Simulation summary

## free-standing α-PbO2-type (Pbcn) TiO2(001) slab with 6 cation layers, indices based on a 4.5 × 5.5 × 4.9 Å unit cell, 2×1 supercell, coverage of 2 HF per 50 Å² on each side
r2SCAN+rVV10 results
remark: not checked against measurements
surface stress along the cell's 9.07 Å edge (positive if tensile): 0.09 N/m
surface stress perpendicular to the cell's 9.07 Å edge (positive if tensile): -0.17 N/m
magnitude of the shear surface stress along the cell's 9.07 Å edge: 0.03 N/m

## bare Ru(0001), C atom (in C14H18Ru; bonded to H and 2 C, and to Ru of the surface; C-C 1.43 to 1.47 Å, C-surface Ru 2.19 Å) of reacted Ru(EtCp)2 (rearranged), coverage 0.99 per nm²
r2SCAN on r2SCAN+rVV10 geometries results
remark: other products may be lower
Bader charge of C (ground state): -0.13 e
Bader charge of C (with the core hole, counting its charge): -1.22 e
adsorbate's gain of Bader electrons with the core hole (which overstates the charge transfer): 0.86

## gas-phase silylation Sc(Me-amd)Cp2 + SiH4 → Sc(Me-amd)(SiH3)Cp + CpH, Me-amd: N,N'-dimethylacetamidinate
PBE0-D3(BJ)//ωB97X-D3(BJ) results
remark: not checked against measurements
reaction enthalpy at 298 K: 172.6 kJ/mol

## the reaction CH3CHCH* → CH2CHCH* + H* on Si-terminated Mo5Si3(110)
harmonic transition-state theory on r2SCAN+rVV10//rev-vdW-DF2 results
remark: the same calculation in rev-vdW-DF2 missed its lab check on barriers; a much lower path may exist
log10 of the forward rate constant in s⁻¹ (200 °C): 1.6
log10 of the forward rate constant in s⁻¹ (300 °C): 3.4
log10 of the forward rate constant in s⁻¹ (400 °C): 4.7
log10 of the backward rate constant in s⁻¹ (300 °C, per site at unit coverages): 2.2

## amorphous-phase WO3, reaction W-O + HBr → W-Br + H-O of one molecule with one W-O bond, at a typical 1.69 Å W–O bond, attacked W bonded to 5 O, leaving O bonded to 1 W
transition-state theory on r2SCAN+rVV10 results
remark: not checked against measurements; a learned potential made the glass; its cells are open ones, with large voids; the attacked bond doesn't fully break; no tunnelling or back reaction
log10 of the prefactor in s⁻¹ (including the zero-point term, 25 °C): 11.3
log10 of the prefactor in s⁻¹ (including the zero-point term, 400 °C): 11.4
log10 of the prefactor in s⁻¹ (including the zero-point term, 900 °C): 11.4

## amorphous In-Zn-O with In:Zn = 2:1, O atom (bonded to 2 In and 1 Zn; 3.32 Å from the defect) at interstitial H (charge +1; as a hydroxyl; nearest metals In at 2.6 Å, In at 2.6 Å, In at 2.9 Å, In at 3.4 Å and In at 3.5 Å)
LAK on r2SCAN geometries results
remark: such values missed their lab check; a learned potential made the glass
quadrupole coupling C_Q of ¹⁷O: 3.57 MHz

## Si(100)-(2×1), with one NH2 and one H on each dimer, and every NH2 on the same side of the row, band of the symmetric Si-C stretch of CH3 bonded to Si (one mode per cell) at the reacting site after the step N-H* + SiMe3(NMe2) → N-SiMe3* + HNMe2, 1.2 nm² cell
r2SCAN+rVV10 results
remark: the product may have lower forms
harmonic wavenumber: 590 cm-1
harmonic wavenumber with D in place of H: 525 cm-1

## wurtzite-phase GaN(0001) capacitor with SrO-terminated SrVO3(001) top and bottom electrodes shorted together, 8 cation planes thick, cubic perovskite SrVO3 strained to fit the film, abrupt single-domain model, planes counted from the interface that the polarization points away from
r2SCAN+rVV10 results
remark: not checked against measurements; an electrode reconstructed
mean cation Bader charge in cation plane 1: 1.56 e
mean cation Bader charge in cation plane 2: 1.62 e
mean cation Bader charge in cation plane 3: 1.62 e
mean cation Bader charge in cation plane 4: 1.62 e
mean cation Bader charge in cation plane 5: 1.62 e
mean cation Bader charge in cation plane 6: 1.62 e

## GaAs (F-43m) with Hg on 3.12% of the Ga sites (6.9×10²⁰ cm⁻³), periodic array of neutral dopants, at the undoped r2SCAN lattice, no spin-orbit coupling
TASK on r2SCAN geometries results
remark: not checked against measurements
number of free holes per dopant: 1

## a-In–Ga–Zn–O with cation ratio In:Ga:Zn = 1:1:4, Zn atom (bonded to 4 O; 3.73 Å from the defect) at an O vacancy holding one H (charge -1; as H on metal; the missing O was bonded to 1 In, 1 Ga and 2 Zn; nearest metals Ga at 1.9 Å, Zn at 2.1 Å, In at 2.4 Å, Zn at 2.6 Å and In at 3.3 Å)
DFT-r2SCAN results
remark: not checked against measurements; a learned potential made the glass; it may ionize in a larger cell; metals trap two of the electrons, and in HSE06 such forms are almost never as stable as charge +1; without the cell's charged background, about 0.2 eV higher per unit of positive charge; with the core hole its sign may differ
initial-state Zn 1s binding-energy shift (relative to its element's mean in the defect-free film): 0.01 eV
initial-state Zn 1s binding-energy shift (relative to the same atom without the defect): -0.01 eV

## extra W atom in borosilicate glass with four B to 15 Si, net charge 0, mean of the cells
DD-PBE0 on r2SCAN geometries results
remark: not checked against measurements; the glass is a bond-switching model; a saddle is unconfirmed
barrier to migrate 10 Å from its lowest site: 3.84 eV

## monoclinic hafnium oxide, titanium-for-hafnium substitution neighboring a nitrogen-for-oxygen substitution (Ti_Hf–N_O), charge +2, spin 1/2, on the O site with 3 Hf at a mean 2.08 Å, about C1 symmetry, nucleus: Hf with 7 O at 2.02 to 2.25 Å, 3.04 Å from the atom with the most spin
DFT-HSE06 results
remark: hardly checked against measurements for such a metal; the isotropic part lacks core polarization
principal ¹⁷⁷Hf hyperfine value (smallest in size): 26.5 MHz
principal ¹⁷⁷Hf hyperfine value (middle in size): 26.9 MHz
principal ¹⁷⁷Hf hyperfine value (largest in size): 35.1 MHz

## gaseous Si(SiH3), name: (silyl)silicon
binary-encounter-Bethe (BEB) theory on G0W0 levels//ωB97X-D3(BJ) results
remark: this method missed its lab check
peak total electron-impact ionization cross section: 9.44 Å²

## aluminum nitride (AlN), iron-for-aluminum substitution (Fe_Al), charge -1, spin 2, about Cs symmetry, nucleus: N with 3 Al at 1.84 to 1.85 Å and 1 Fe at 2.04 Å, 2.04 Å from the atom with the most spin, mean of 2 alike
DFT-HSE06 results
isotropic ¹⁴N hyperfine coupling a: 1.80 MHz
axial ¹⁴N hyperfine coupling b (A∥ = a + 2b): 0.45 MHz
quadrupole coupling eQVzz/h of ¹⁴N: -0.10 MHz
field-gradient asymmetry η: 0.55
net spin on the atom (in its Voronoi cell): 0.061 electrons
net s spin on the atom (in its PAW sphere): 0.002 electrons

## the aqueous cleavage of the Hf-O bond of Hf(OH)3-OHf(OH)3 (a cluster model of HfO2) by HF2⁻, 6 further explicit waters, etchant at 1 mol/L, a path on which the metal first binds the new group
r2SCAN-D4/SMD//B3LYP-D4 results
remark: this method missed its lab check; includes the metal's uptake of water; the metal may hold too few waters; forms with a further bridge, which can be much lower, were left out
Gibbs energy of the product complex relative to the separated reactants (25 °C): -165.2 kJ/mol

## niobium trialuminide (NbAl3) (space group I4/mmm), manganese diffusing by the vacancy mechanism, occupying the Al lattice site, associated with a missing Al atom
PBEsol on r2SCAN geometries results
remark: not checked against measurements; activation energies built on it missed their lab check
migration barrier (within the (001) plane): 1.23 eV
upper bound on the migration barrier (in all three dimensions): 1.44 eV
top of the highest hop in which the guest moves (above the lowest guest-vacancy pair): 1.23 eV